{"compound": "Co₁₂NiPd₃", "space_group": "P6̄m2", "method": "optPBE-vdW", "remark": "doubtful: it includes the strain energy of another functional's geometry", "ΔE_mix vs. P6̄m2 Co₃Ni and P6̄m2 Co₃Pd [meV/atom]": 1.136}